Simulation summary

| crystal | system | theory | remark | gallium 2p core-level binding energy minus its mean value in the film without defects [eV] |
|---|---|---|---|---|
| amorphous InGaZnO4 | Ga atom (with a share of the trapped electrons; neighbours O at 1.85, 1.88 and 1.90 Å; nearest metal In at 2.64 Å; 1.59 Å from the defect) at an O vacancy (charge 0; the missing O was bonded to 1 In, 1 Ga and 1 Zn; nearest metals In at 1.4 Å, Ga at 1.6 Å, Zn at 2.3 Å, Zn at 2.8 Å and Zn at 3.0 Å) | LAK ΔSCF on r²SCAN geometries | not checked against measurements; a learned potential made the glass | -0.37 |